Relaxed structures from a DFT study of Sn on Ta's site at the 1/2⟨111⟩ 71° mixed dislocation in Ta (Im-3m)

They can include metastable forms and reference structures, such as a clean host or a free molecule. Learned potentials proposed many of the starting structures, and made any amorphous part.

The defect in the dipole's cell (SnTa413), relaxed in PBEsol with the first 231 atoms held:
414
Lattice="30.8487 0 -0.4737 1.2608 27.9065 0.4453 0 0 8.5265" pbc="T T T"
Ta 14.874 15.332 0.028
Ta 7.152 10.682 0.148
Ta 10.999 13.112 0.087
Ta 7.092 15.407 0.147
Ta 19.155 22.257 0.098
Ta 10.897 8.396 0.165
Ta 3.28 12.8 0.208
Ta 23.549 24.294 0.231
Ta 4.018 3.467 0.433
Ta 8.194 5.916 0.442
Ta 27.9 21.998 0.473
Ta 8.321 1.388 0.553
Ta 12.544 3.618 0.685
Ta 25.194 19.517 0.75
Ta 13.573 13.009 0.996
Ta 13.613 17.757 0.997
Ta 17.624 19.985 0.979
Ta 9.647 20.142 1.04
Ta 5.534 22.376 1.026
Ta 13.698 22.417 1.038
Ta 1.227 24.447 0.955
Ta 9.606 24.735 1.019
Ta 5.402 26.893 0.951
Ta 6.077 8.172 1.098
Ta 9.707 10.812 1.052
Ta 5.829 12.969 1.112
Ta 9.69 15.467 1.05
Ta 5.74 17.719 1.105
Ta 21.946 22.139 1.067
Ta 17.883 24.565 1.094
Ta 13.751 26.983 1.077
Ta 1.963 15.114 1.179
Ta 1.703 19.909 1.154
Ta 26.382 24.253 1.28
Ta 2.677 1.157 1.415
Ta 6.875 3.611 1.431
Ta 30.835 22.162 1.491
Ta 11.108 1.388 1.567
Ta 11.217 5.923 1.664
Ta 31.465 17.425 1.678
Ta 27.564 19.526 1.82
Ta 8.526 8.387 1.937
Ta 16.213 17.662 1.913
Ta 20.225 19.872 1.871
Ta 4.061 24.584 1.924
Ta 8.203 26.988 1.936
Ta 12.26 10.707 1.957
Ta 8.401 13.1 2.016
Ta 12.291 15.434 1.957
Ta 8.356 17.796 2.011
Ta 4.319 20.026 2.043
Ta 12.322 20.127 1.968
Ta 16.417 22.349 1.992
Ta 8.263 22.433 1.974
Ta 12.353 24.729 1.994
Ta 4.626 10.489 2.079
Ta 4.515 15.278 2.082
Ta 24.877 21.99 2.094
Ta 20.705 24.43 2.068
Ta 16.543 26.885 2.065
Ta 5.258 5.752 2.266
Ta 29.218 24.302 2.327
Ta 5.515 1.293 2.397
Ta 9.711 3.66 2.478
Ta 13.907 1.295 2.568
Ta 22.75 19.713 2.738
Ta 30.013 19.743 2.659
Ta 2.568 26.757 2.815
Ta 10.998 13.112 2.929
Ta 14.874 15.332 2.871
Ta 10.988 17.809 2.925
Ta 14.983 20.069 2.899
Ta 2.786 22.284 2.927
Ta 19.155 22.257 2.94
Ta 10.982 22.448 2.926
Ta 6.848 24.683 2.892
Ta 10.978 27.022 2.926
Ta 10.897 8.396 3.007
Ta 7.152 10.682 2.99
Ta 7.092 15.407 2.989
Ta 3.157 17.596 3.046
Ta 6.974 20.103 2.959
Ta 15.106 24.668 2.965
Ta 3.28 12.8 3.051
Ta 23.549 24.294 3.073
Ta 4.018 3.467 3.275
Ta 8.194 5.916 3.284
Ta 27.9 21.998 3.315
Ta 8.321 1.388 3.396
Ta 12.544 3.618 3.527
Ta 25.193 19.517 3.592
Ta 13.573 13.009 3.838
Ta 13.613 17.757 3.839
Ta 17.624 19.985 3.821
Ta 1.227 24.447 3.798
Ta 5.402 26.893 3.793
Ta 6.078 8.172 3.94
Ta 9.707 10.812 3.894
Ta 9.69 15.466 3.893
Ta 5.74 17.719 3.947
Ta 9.647 20.142 3.882
Ta 21.946 22.139 3.909
Ta 5.534 22.376 3.869
Ta 13.698 22.417 3.88
Ta 17.883 24.565 3.937
Ta 9.606 24.735 3.861
Ta 13.751 26.983 3.919
Ta 5.829 12.969 3.954
Ta 1.963 15.114 4.021
Ta 1.703 19.909 3.996
Ta 26.382 24.253 4.122
Ta 2.677 1.157 4.257
Ta 6.875 3.611 4.273
Ta 30.835 22.162 4.333
Ta 11.108 1.388 4.409
Ta 11.216 5.923 4.506
Ta 31.465 17.425 4.52
Ta 27.564 19.526 4.662
Ta 20.225 19.872 4.714
Ta 8.527 8.387 4.779
Ta 12.26 10.707 4.799
Ta 12.291 15.434 4.799
Ta 16.213 17.662 4.755
Ta 12.322 20.127 4.81
Ta 16.417 22.349 4.834
Ta 8.263 22.433 4.816
Ta 4.061 24.584 4.767
Ta 12.353 24.729 4.836
Ta 8.203 26.988 4.778
Ta 4.626 10.489 4.921
Ta 8.401 13.1 4.858
Ta 4.515 15.278 4.924
Ta 8.356 17.796 4.853
Ta 4.319 20.026 4.885
Ta 24.877 21.99 4.937
Ta 20.705 24.43 4.911
Ta 16.543 26.885 4.907
Ta 5.258 5.752 5.108
Ta 5.515 1.293 5.239
Ta 29.218 24.302 5.169
Ta 9.711 3.66 5.32
Ta 13.907 1.295 5.41
Ta 30.013 19.743 5.501
Ta 22.75 19.713 5.581
Ta 14.874 15.332 5.713
Ta 14.984 20.069 5.741
Ta 6.848 24.683 5.734
Ta 2.568 26.757 5.657
Ta 10.897 8.396 5.849
Ta 7.152 10.682 5.833
Ta 10.999 13.113 5.771
Ta 7.092 15.407 5.831
Ta 10.988 17.809 5.767
Ta 6.974 20.103 5.801
Ta 2.786 22.284 5.769
Ta 19.155 22.257 5.782
Ta 10.982 22.448 5.768
Ta 15.106 24.668 5.807
Ta 10.978 27.022 5.768
Ta 3.28 12.8 5.893
Ta 3.157 17.596 5.889
Ta 23.549 24.295 5.915
Ta 4.018 3.467 6.117
Ta 8.194 5.916 6.127
Ta 8.321 1.388 6.238
Ta 27.899 21.998 6.158
Ta 12.544 3.618 6.369
Ta 25.194 19.517 6.434
Ta 1.227 24.447 6.64
Ta 5.402 26.893 6.635
Ta 9.707 10.812 6.736
Ta 13.573 13.009 6.68
Ta 9.69 15.467 6.735
Ta 13.613 17.757 6.681
Ta 17.624 19.985 6.663
Ta 9.647 20.142 6.724
Ta 5.534 22.376 6.711
Ta 13.698 22.417 6.722
Ta 9.606 24.735 6.703
Ta 6.077 8.172 6.782
Ta 5.829 12.969 6.796
Ta 5.74 17.719 6.789
Ta 1.703 19.909 6.838
Ta 21.946 22.139 6.751
Ta 17.883 24.565 6.779
Ta 13.751 26.983 6.761
Ta 1.963 15.114 6.864
Ta 26.382 24.253 6.964
Ta 2.677 1.157 7.099
Ta 6.875 3.611 7.115
Ta 30.835 22.162 7.175
Ta 11.108 1.388 7.251
Ta 11.217 5.923 7.347
Ta 31.465 17.425 7.362
Ta 27.564 19.526 7.504
Ta 8.527 8.387 7.621
Ta 12.26 10.707 7.641
Ta 12.291 15.434 7.642
Ta 16.213 17.662 7.598
Ta 20.225 19.872 7.555
Ta 4.061 24.584 7.609
Ta 8.203 26.988 7.62
Ta 8.401 13.1 7.7
Ta 8.356 17.796 7.695
Ta 4.319 20.026 7.727
Ta 12.322 20.127 7.653
Ta 16.417 22.349 7.676
Ta 8.263 22.433 7.659
Ta 12.353 24.729 7.678
Ta 16.543 26.885 7.75
Ta 4.626 10.49 7.763
Ta 4.515 15.278 7.767
Ta 24.877 21.99 7.778
Ta 20.705 24.43 7.752
Ta 5.258 5.752 7.95
Ta 29.218 24.303 8.01
Ta 5.515 1.293 8.081
Ta 9.712 3.66 8.162
Ta 13.907 1.295 8.252
Ta 30.014 19.743 8.343
Ta 22.751 19.713 8.422
Ta 2.568 26.757 8.5
Ta 10.988 17.809 8.61
Ta 6.974 20.103 8.643
Ta 14.983 20.069 8.584
Ta 2.786 22.284 8.612
Ta 10.982 22.448 8.611
Ta 6.848 24.683 8.577
Ta 15.106 24.668 8.65
Ta 10.978 27.022 8.611
Ta 3.157 17.596 8.731
Ta 22.347 0.929 -0.16
Ta 18.21 3.35 -0.178
Ta 30.352 10.196 -0.191
Ta 30.264 14.944 -0.199
Ta 26.492 3.169 -0.103
Ta 22.398 5.498 -0.111
Ta 30.554 5.535 -0.113
Ta 26.445 7.775 -0.117
Ta 18.459 7.929 -0.062
Ta 22.48 10.157 -0.07
Ta 26.406 12.458 -0.137
Ta 22.521 14.903 -0.082
Ta 30.693 1.02 -0.037
Ta 14.779 10.532 0.032
Ta 18.659 12.707 -0.024
Ta 3.543 8.004 0.233
Ta 19.36 26.748 0.205
Ta 27.773 26.523 0.36
Ta 16.729 1.16 0.711
Ta 25.11 0.893 0.829
Ta 20.982 3.235 0.792
Ta 25.11 5.467 0.818
Ta 16.944 5.653 0.819
Ta 21.112 7.847 0.849
Ta 29.129 7.811 0.796
Ta 25.105 10.105 0.816
Ta 29 12.502 0.765
Ta 25.092 14.8 0.827
Ta 28.942 17.232 0.765
Ta 29.245 3.234 0.863
Ta 17.313 10.375 0.936
Ta 21.215 12.591 0.886
Ta 17.431 15.199 0.942
Ta 21.309 17.38 0.883
Ta 13.337 8.197 1.018
Ta 2.089 10.318 1.183
Ta 22.186 26.615 1.191
Ta 2.46 5.629 1.303
Ta 30.58 26.618 1.36
Ta 19.551 1.027 1.695
Ta 15.389 3.481 1.689
Ta 23.771 7.788 1.749
Ta 27.734 10.116 1.748
Ta 27.692 14.814 1.738
Ta 27.892 0.922 1.818
Ta 23.739 3.188 1.768
Ta 27.824 5.483 1.786
Ta 19.681 5.569 1.772
Ta 19.886 10.251 1.849
Ta 23.803 12.473 1.803
Ta 23.831 17.205 1.797
Ta 15.861 8.039 1.882
Ta 16.118 12.86 1.907
Ta 19.972 15.054 1.851
Ta 0.729 12.635 2.145
Ta 0.927 7.888 2.188
Ta 24.986 26.522 2.189
Ta 1.184 3.329 2.304
Ta 30.265 14.945 2.644
Ta 22.343 0.926 2.681
Ta 26.504 3.152 2.727
Ta 18.21 3.347 2.664
Ta 22.395 5.491 2.722
Ta 30.56 5.537 2.729
Ta 14.145 5.771 2.691
Ta 26.455 7.778 2.717
Ta 30.356 10.195 2.651
Ta 26.417 12.475 2.692
Ta 26.386 17.104 2.705
Ta 30.695 1.018 2.805
Ta 18.437 7.931 2.768
Ta 22.476 10.16 2.762
Ta 18.658 12.715 2.819
Ta 22.518 14.904 2.761
Ta 18.78 17.538 2.822
Ta 14.778 10.531 2.874
Ta 19.363 26.752 3.048
Ta 3.54 8.005 3.077
Ta 27.773 26.523 3.203
Ta 16.729 1.161 3.553
Ta 20.993 3.251 3.638
Ta 25.149 5.404 3.641
Ta 29.113 7.811 3.643
Ta 25.142 10.167 3.641
Ta 29.007 12.507 3.609
Ta 28.941 17.232 3.606
Ta 25.113 0.884 3.673
Ta 29.25 3.229 3.706
Ta 16.937 5.652 3.663
Ta 21.033 7.847 3.672
Ta 21.221 12.576 3.733
Ta 25.093 14.805 3.669
Ta 21.31 17.381 3.725
Ta 17.305 10.378 3.78
Ta 17.431 15.2 3.783
Ta 13.338 8.198 3.859
Ta 2.088 10.32 4.025
Ta 22.185 26.615 4.032
Ta 2.46 5.629 4.145
Ta 30.58 26.62 4.201
Ta 19.55 1.026 4.53
Ta 15.388 3.481 4.532
Ta 23.739 3.18 4.606
Ta 27.836 5.478 4.624
Ta 19.672 5.562 4.609
Sn 23.775 7.79 4.635
Ta 27.742 10.122 4.586
Ta 23.802 12.489 4.639
Ta 27.692 14.813 4.585
Ta 23.832 17.206 4.641
Ta 27.89 0.925 4.667
Ta 15.865 8.039 4.733
Ta 19.873 10.254 4.685
Ta 16.116 12.864 4.75
Ta 19.974 15.049 4.69
Ta 0.927 7.887 5.025
Ta 0.731 12.638 4.989
Ta 24.986 26.522 5.032
Ta 1.185 3.329 5.147
Ta 22.345 0.921 5.522
Ta 18.206 3.347 5.505
Ta 14.146 5.773 5.533
Ta 30.359 10.199 5.491
Ta 26.399 12.442 5.542
Ta 30.265 14.946 5.485
Ta 26.385 17.103 5.546
Ta 30.693 1.02 5.647
Ta 26.482 3.185 5.577
Ta 22.354 5.431 5.594
Ta 30.561 5.533 5.569
Ta 26.526 7.772 5.586
Ta 18.477 7.928 5.618
Ta 22.447 10.217 5.629
Ta 22.521 14.907 5.601
Ta 14.779 10.534 5.716
Ta 18.653 12.713 5.658
Ta 18.78 17.539 5.664
Ta 3.543 8.004 5.919
Ta 19.36 26.75 5.89
Ta 27.773 26.523 6.045
Ta 16.728 1.159 6.396
Ta 29.001 12.509 6.449
Ta 28.94 17.23 6.449
Ta 25.115 0.889 6.513
Ta 20.97 3.217 6.489
Ta 29.246 3.23 6.548
Ta 25.111 5.462 6.511
Ta 16.938 5.656 6.503
Ta 21.103 7.849 6.539
Ta 29.15 7.813 6.492
Ta 25.11 10.108 6.509
Ta 25.094 14.803 6.511
Ta 17.308 10.373 6.621
Ta 21.205 12.608 6.581
Ta 17.43 15.2 6.624
Ta 21.309 17.381 6.566
Ta 13.341 8.199 6.701
Ta 2.09 10.318 6.867
Ta 22.185 26.615 6.875
Ta 2.461 5.628 6.987
Ta 30.578 26.622 7.043
Ta 19.549 1.023 7.38
Ta 23.741 3.188 7.443
Ta 15.389 3.481 7.374
Ta 19.682 5.567 7.447
Ta 27.73 10.119 7.424
Ta 27.692 14.816 7.422
Ta 27.89 0.925 7.503
Ta 27.823 5.484 7.461
Ta 23.773 7.788 7.516
Ta 19.881 10.249 7.524
Ta 23.801 12.474 7.478
Ta 19.973 15.049 7.536
Ta 23.832 17.205 7.484
Ta 15.865 8.04 7.568
Ta 16.117 12.862 7.593
Ta 0.729 12.635 7.832
Ta 0.928 7.887 7.874
Ta 24.985 26.523 7.875
Ta 1.184 3.33 7.991
Ta 14.146 5.772 8.375
Ta 26.387 17.102 8.388
Ta 18.779 17.539 8.506
